{"compound": "Pt₃S₄TeSe", "space_group": "Cm, no. 8", "method": "optB88-vdW", "remark": "doubtful: it includes the strain energy of another functional's geometry", "alloy formation enthalpy from the C2/m parent compounds Pt₃S₄Te₂ and Pt₃S₄Se₂ [meV/atom]": 1.868}